Q: What does RPBE at r2SCAN's lattice give for the $\mathrm{B_{i}}$ defect in 4H-silicon carbide (4H polytype, charge +1, C3v symmetry)?
A: The mean distance from B to 3 C neighbours (for the defect's B) is 1.738 Å.